Q: What does SCAN give for As substituting for S (site 4 of 4) in WMo3S8 (Pmm2) (1 in 16) (remark: doubtful: it includes the strain energy of another functional's geometry)?
A: The substitution energy is 2.01 eV.

Q: What does PET-OMat-S (machine-learned potential) give for a Na atom occupying a Hf lattice site (Na_Hf) in HfNb₂CN₂ (P3̄m1) (1 in 4)?
A: The substitution energy is 1.46 eV.

Q: What does SevenNet-l3i5 (machine-learned potential) give for a N atom occupying an O lattice site (N_O) (site 1 of 4) in MgZn₃O₄ (Cm) (under -2.4% of biaxial strain in the (11-20) plane, 1 in 16)?
A: The substitution energy is 5.21 eV.

Task: estimate the DFT-PBEsol result for Sn substituting for In in ScInO3 (R3c) (1 in 8).
Answer: substitution energy 1.09 eV

Task: estimate the PET-OMat-S (machine-learned potential) result for an In atom occupying a Ga lattice site (In_Ga) in a sheet of nickel gallium sulfide (1 in 8) (remark: not the ground state).
Answer: substitution energy 0.50 eV

Q: What does WC give for an As atom occupying a P lattice site (As_P) in beta-lithium phosphate (1 in 4) (remark: doubtful: it includes the strain energy of another functional's geometry)?
A: The substitution energy is 4.34 eV.

Task: estimate the r2SCAN+D3(BJ) result for a Sb atom occupying a Se lattice site (Sb_Se) (site 1 of 4) in NbWMo₂Se₈ (Pmm2) (1 in 16).
Answer: substitution energy 2.16 eV

Task: estimate the PBE+D3(BJ) result for Au substituting for Zn in MgZnGe2O6 (R3) (1 in 4) (remark: doubtful: it includes the strain energy of another functional's geometry).
Answer: substitution energy 5.22 eV

Task: estimate the r2SCAN+rVV10 result for a Ga atom occupying a Mn lattice site (Ga_Mn) in Ba₂MnO₃ (C2/c) (1 in 4) (remark: not the ground state; doubtful: it includes the strain energy of another functional's geometry).
Answer: substitution energy 0.81 eV

Q: What does DFT-PBEsol give for a substitutional Sc atom (Sc_Hf) in hcp hafnium (1 in 36)?
A: The substitution energy is -0.11 eV.

Q: What does DFT-PBE give for an In atom occupying a Re lattice site (In_Re) in MoReS₂Te₂ (Imm2) (1 in 4)?
A: The substitution energy is 1.13 eV.

Task: estimate the revTPSS result for a Cl atom occupying an O lattice site (Cl_O) in beta-NbNO (1 in 8) (remark: doubtful: it includes the strain energy of another functional's geometry).
Answer: substitution energy 4.00 eV

Task: estimate the DFT-PBEsol result for an In atom occupying a Si lattice site (In_Si) (site 2 of 2) in SnSi₂Ge₃ (P3m1) (1 in 8) (remark: doubtful: it includes the strain energy of another functional's geometry).
Answer: substitution energy 0.32 eV

Q: What does DFT-PBE give for Ni substituting for Co in CaAgCoAs2 (I-4m2) (1 in 6)?
A: The substitution energy is -0.53 eV.

Task: estimate the DFT-r2SCAN result for a Cl atom occupying a C lattice site (Cl_C) in Hf₂TiCN₂ (P3m1) (1 in 4) (remark: doubtful).
Answer: substitution energy 2.41 eV

Task: estimate the MS2 result for a Si atom occupying an As lattice site (Si_As) (4-fold site) in FeNiAs₄ (R3̄m) (1 in 16) (remark: doubtful: it includes the strain energy of another functional's geometry).
Answer: substitution energy 0.10 eV

Q: What does DFT-PBEsol give for a Te atom occupying a Sb lattice site (Te_Sb) (site 4 of 6) in InGaAlSb₃ (Pmm2) (1 in 12)?
A: The substitution energy is 0.31 eV.

Q: What does DFT (LDA) give for a Ga atom occupying a Co lattice site (Ga_Co) in FeCoC₂O₆ (R3̄) (1 in 4)?
A: The substitution energy is -1.80 eV.

Task: estimate the PET-OMAD-S (machine-learned potential) result for a Ba atom occupying a Cs lattice site (Ba_Cs) in tetragonal cesium hydrogen difluoride (I4/mcm) (1 in 8).
Answer: substitution energy -1.88 eV

Task: estimate the DFT-r2SCAN result for B substituting for Si in SiGe (P3m1) (1 in 18) (remark: doubtful).
Answer: substitution energy 0.75 eV

Q: What does revPBE give for Bi substituting for Te (10-fold site) in K5Te3 (P-1) (1 in 12) (remark: doubtful: it includes the strain energy of another functional's geometry)?
A: The substitution energy is 1.99 eV.

Q: What does DFT-PBE give for a N atom occupying a C lattice site (N_C) in rock-salt tantalum carbide (Fm3̄m) (1 in 16) (remark: doubtful: it includes the strain energy of another functional's geometry)?
A: The substitution energy is -0.77 eV.

Q: What does DFT-PBE give for a Ge atom occupying an As lattice site (Ge_As) (site 2 of 3) in InAlPAs (Pm) (1 in 6)?
A: The substitution energy is 1.58 eV.

Task: estimate the r2SCAN+rVV10 result for a Cr atom occupying a Mo lattice site (Cr_Mo) (site 3 of 3) in WMo₃SeTe₇ (P3m1) (1 in 12).
Answer: substitution energy 1.04 eV

Q: What does DFT-PBEsol give for Li substituting for Na in NaI (Fm-3m) (1 in 16)?
A: The substitution energy is 0.17 eV.

Q: What does DFT-r2SCAN give for a Ti atom occupying a Fe lattice site (Ti_Fe) in rhombohedral bismuth ferrite (1 in 6)?
A: The substitution energy is -4.12 eV.

Task: estimate the DFT-PBEsol result for N substituting for O (next to 1 Hf and 2 W) in HfW2TiO8 (Cmmm) (1 in 16).
Answer: substitution energy 2.96 eV

Q: What does DFT (LDA) give for Cu substituting for Fe in Fe (Fm-3m) (1 in 27) (remark: doubtful: it includes the strain energy of another functional's geometry)?
A: The substitution energy is 0.72 eV.

Q: What does PBE+D3(BJ) give for Pb substituting for Al (site 2 of 3) in Mg5Al3 (Amm2) (1 in 24) (remark: doubtful: it includes the strain energy of another functional's geometry)?
A: The substitution energy is 0.03 eV.

Task: estimate the PET-OMat-S+D3(BJ) (machine-learned potential) result for a Sr atom occupying a Na lattice site (Sr_Na) (site 2 of 2) in Na₂AlInSi₄O₁₂ (C2) (1 in 4).
Answer: substitution energy -1.15 eV

Task: estimate the DFT-r2SCAN result for an Au atom occupying a Mg lattice site (Au_Mg) in akimotoite (magnesium metasilicate) (1 in 14).
Answer: substitution energy 8.94 eV

Q: What does MACE-MPA-0 (machine-learned potential) give for a Sb atom occupying a Te lattice site (Sb_Te) (next to 3 Ti) in HfTiSe₂Te₂ (P3m1) (1 in 8) (remark: doubtful: it includes the strain energy of another functional's geometry)?
A: The substitution energy is 1.14 eV.